First-principles data

Within LAK on r2SCAN geometries, an In atom (neighbours O at 2.16, 2.18, 2.18, 2.24, 2.24 and 2.26 Å; nearest metal Ga at 2.97 Å; 2.87 Å from the defect) at interstitial H (charge 0; as H on metal; nearest metals Zn at 1.8 Å, Zn at 2.4 Å, Ga at 2.4 Å, In at 2.5 Å and In at 2.9 Å) in amorphous form of InGaZnO4 (remark: a learned potential made the glass; this form is never the stable one in HSE06) is found to have a s contribution to the local spin moment in the PAW sphere of -0.002 electrons, a p-orbital spin population in the atom's PAW sphere of -0.002 electrons and a d-projected spin population within the atomic PAW sphere of -0.001 electrons. An O atom (neighbours Ga at 1.86 Å (which has 3 O), Zn at 2.01 Å (4 O), Zn at 2.02 Å (4 O), Zn at 2.05 Å (4 O); 3.18 Å from the defect) at an O vacancy (charge +1; the missing O was bonded to 3 Ga; nearest metals Ga at 1.6 Å, Ga at 1.9 Å, Ga at 2.4 Å, Zn at 3.5 Å and Zn at 3.7 Å) in amorphous Ga-Zn oxide (Ga:Zn = 1:2) was studied in HSE06 on r2SCAN geometries (remark: a learned potential made the glass; this form is never the stable one in HSE06), where its s contribution to the local spin moment in the PAW sphere equals 0.006 electrons and its p-orbital spin population in the atom's PAW sphere equals 0.078 electrons. A Zn atom (neighbours O at 1.93, 2.01, 2.03, 2.11 and 2.38 Å; H at 1.89 Å; nearest metal Zn at 2.76 Å; 1.89 Å from the defect) at interstitial H (charge 0; as H on metal; nearest metals Zn at 1.8 Å, Zn at 1.9 Å, Zn at 2.4 Å, In at 2.6 Å and In at 2.9 Å) in amorphous In-Zn-O with In:Zn = 2:1 was studied in r2SCAN (remark: a learned potential made the glass; the structure isn't a minimum in HSE06; this form is never the stable one in HSE06), where its s contribution to the local spin moment in the PAW sphere equals -0.007 electrons, its p-orbital spin population in the atom's PAW sphere equals -0.001 electrons and its d-projected spin population within the atomic PAW sphere equals 0.053 electrons. Within r2SCAN, an H atom (neighbours Zn at 1.72 Å (which has 4 O), In at 1.85 Å (4 O); nearest O at 2.42 and 2.56 Å) at interstitial H (charge 0; as H on metal; nearest metals Zn at 1.7 Å, In at 1.8 Å, Zn at 2.7 Å, Ga at 3.3 Å and In at 3.4 Å) in amorphous In-Ga-Zn oxide (In:Ga:Zn = 1:1:2) (remark: a learned potential made the glass; the structure isn't a minimum in HSE06; this form is never the stable one in HSE06) is found to have a s contribution to the local spin moment in the PAW sphere of 0.064 electrons. A Zn atom (neighbours O at 1.90, 1.94, 2.00 and 2.03 Å; nearest metal Ga at 2.87 Å; 4.66 Å from the defect) at an O vacancy (charge +1; the missing O was bonded to 3 Ga; nearest metals Ga at 1.7 Å, Ga at 1.8 Å, Ga at 1.9 Å, Zn at 3.5 Å and Zn at 3.5 Å) in amorphous 1:3:2 indium-gallium-zinc oxide was studied in LAK on r2SCAN geometries (remark: a learned potential made the glass; this form is never the stable one in HSE06), where its s contribution to the local spin moment in the PAW sphere equals 0.004 electrons, its p-orbital spin population in the atom's PAW sphere equals 0.003 electrons and its d-projected spin population within the atomic PAW sphere equals 0.002 electrons. Within HSE06 on r2SCAN geometries, an O atom (neighbours Ga at 1.91 Å (which has 5 O), Ga at 2.02 Å (6 O), Ga at 2.33 Å (5 O); H at 0.996 Å; 1.0 Å from the defect) at interstitial H (charge 0; as a hydroxyl; nearest metals Ga at 2.1 Å, Ga at 2.5 Å, Ga at 2.6 Å, Ga at 3.0 Å and Ga at 3.0 Å) in amorphous form of Ga2O3 (remark: a learned potential made the glass; it may ionize in a larger cell; this form is never the stable one in HSE06) is found to have a s contribution to the local spin moment in the PAW sphere of 0.014 electrons and a p-orbital spin population in the atom's PAW sphere of 0.054 electrons. Within r2SCAN, an O atom (neighbours Zn at 2.08 Å (which has 4 O), In at 2.12 Å (5 O), In at 2.16 Å (4 O), In at 2.19 Å (6 O); 2.91 Å from the defect) at an O vacancy (charge +1; the missing O was bonded to 3 In and 1 Ga; nearest metals Ga at 1.7 Å, In at 2.2 Å, In at 2.5 Å, In at 2.9 Å and In at 3.4 Å) in amorphous 3:1:1 indium-gallium-zinc oxide (remark: a learned potential made the glass; this form is never the stable one in HSE06) is found to have a s contribution to the local spin moment in the PAW sphere of 0.005 electrons and a p-orbital spin population in the atom's PAW sphere of 0.055 electrons. Within HSE06 on r2SCAN geometries, an O atom (neighbours Ga at 1.84 Å (which has 4 O), Ga at 1.86 Å (3 O), Zn at 1.95 Å (4 O); 3.28 Å from the defect) at an O vacancy (charge +1; the missing O was bonded to 2 Ga and 1 Zn; nearest metals Ga at 1.9 Å, Zn at 2.0 Å, Ga at 2.2 Å, Ga at 3.2 Å and Ga at 3.5 Å) in amorphous Ga-Zn-O with Ga:Zn = 2:1 (remark: a learned potential made the glass; this form is never the stable one in HSE06) is found to have a s contribution to the local spin moment in the PAW sphere of 0.005 electrons and a p-orbital spin population in the atom's PAW sphere of 0.041 electrons. Within LAK on r2SCAN geometries, an H atom (neighbours Ga at 1.57 Å (which has 3 O); nearest O at 2.62 and 2.78 Å) at an O vacancy holding one H (charge 0; as H on metal; the missing O was bonded to 1 Ga and 2 Zn; nearest metals Ga at 1.6 Å, Zn at 2.1 Å, Zn at 2.9 Å, Zn at 3.1 Å and Zn at 3.5 Å) in amorphous Ga-Zn-O with Ga:Zn = 1:5 (remark: a learned potential made the glass; this form is never the stable one in HSE06) is found to have a s contribution to the local spin moment in the PAW sphere of 0.006 electrons. Within LAK on r2SCAN geometries, an In atom (neighbours O at 2.02, 2.15, 2.15, 2.23 and 2.37 Å; nearest metal Zn at 2.96 Å; 2.27 Å from the defect) at an O vacancy holding one H (charge 0; as H on metal; the missing O was bonded to 1 In, 1 Ga and 2 Zn; nearest metals In at 1.7 Å, In at 2.2 Å, In at 2.3 Å, Zn at 2.9 Å and Ga at 3.4 Å) in amorphous 4:2:3 indium-gallium-zinc oxide (remark: a learned potential made the glass; this form is never the stable one in HSE06) is found to have a s contribution to the local spin moment in the PAW sphere of 0.017 electrons, a p-orbital spin population in the atom's PAW sphere of 0.029 electrons and a d-projected spin population within the atomic PAW sphere of 0.010 electrons. An O atom (neighbours Ga at 1.81 Å (which has 3 O), Ga at 1.86 Å (4 O), In at 2.23 Å (6 O); 3.09 Å from the defect) at an O vacancy (charge +1; the missing O was bonded to 2 In and 2 Ga; nearest metals Ga at 1.9 Å, In at 2.0 Å, In at 2.6 Å, Ga at 2.7 Å and Zn at 3.0 Å) in amorphous 2:3:1 indium-gallium-zinc oxide was studied in r2SCAN (remark: a learned potential made the glass; this form is never the stable one in HSE06), where its s contribution to the local spin moment in the PAW sphere equals 0.006 electrons and its p-orbital spin population in the atom's PAW sphere equals 0.084 electrons. Within r2SCAN, an In atom (neighbours O at 2.12, 2.13, 2.18, 2.24, 2.25 and 2.33 Å; nearest metal Zn at 2.94 Å; 4.27 Å from the defect) at an O vacancy (charge +1; the missing O was bonded to 1 Ga and 3 Zn; nearest metals Ga at 1.7 Å, Zn at 2.1 Å, Zn at 2.4 Å, Zn at 2.7 Å and Zn at 3.3 Å) in amorphous 1:3:6 indium-gallium-zinc oxide (remark: a learned potential made the glass; this form is never the stable one in HSE06) is found to have a s contribution to the local spin moment in the PAW sphere of 0.004 electrons, a p-orbital spin population in the atom's PAW sphere of 0.002 electrons and a d-projected spin population within the atomic PAW sphere of 0.001 electrons. Within HSE06 on r2SCAN geometries, a Zn atom (neighbours O at 1.92, 1.95, 2.11 and 2.34 Å; H at 1.78 Å; nearest metal In at 3.22 Å; 1.78 Å from the defect) at interstitial H (charge 0; as H on metal; nearest metals Zn at 1.8 Å, Ga at 2.5 Å, Ga at 2.9 Å, Ga at 3.0 Å and Ga at 3.1 Å) in amorphous In-Ga-Zn oxide (In:Ga:Zn = 1:2:1) (remark: a learned potential made the glass; this form is never the stable one in HSE06) is found to have a s contribution to the local spin moment in the PAW sphere of -0.001 electrons, a p-orbital spin population in the atom's PAW sphere of 0.020 electrons and a d-projected spin population within the atomic PAW sphere of 0.043 electrons. A Zn atom (neighbours O at 1.91, 1.98, 2.02 and 2.09 Å; H at 1.83 Å; nearest metal Zn at 2.87 Å; 1.83 Å from the defect) at interstitial H (charge 0; as H on metal; nearest metals Zn at 1.8 Å, Zn at 1.9 Å, Zn at 2.6 Å, Ga at 2.6 Å and Zn at 3.0 Å) in amorphous In-Ga-Zn oxide (In:Ga:Zn = 2:1:3) was studied in HSE06 on r2SCAN geometries (remark: a learned potential made the glass; the structure isn't a minimum in HSE06; this form is never the stable one in HSE06), where its s contribution to the local spin moment in the PAW sphere equals -0.004 electrons, its p-orbital spin population in the atom's PAW sphere equals 0.006 electrons and its d-projected spin population within the atomic PAW sphere equals 0.042 electrons. A Ga atom (neighbours O at 1.86, 1.91, 1.92 and 2.13 Å; H at 1.83 Å; nearest metal Ga at 3.00 Å; 1.83 Å from the defect) with the most spin in its sphere at an O vacancy holding two H (charge +1; as H2; the missing O was bonded to 1 In and 2 Ga; nearest metals Ga at 2.1 Å, In at 2.5 Å, Ga at 2.6 Å, Ga at 2.9 Å and Ga at 3.4 Å) in amorphous In-Ga-Zn oxide (In:Ga:Zn = 1:4:1) was studied in LAK on r2SCAN geometries (remark: a learned potential made the glass; this form is never the stable one in HSE06), where its s contribution to the local spin moment in the PAW sphere equals 0.077 electrons, its p-orbital spin population in the atom's PAW sphere equals 0.092 electrons and its d-projected spin population within the atomic PAW sphere equals 0.013 electrons.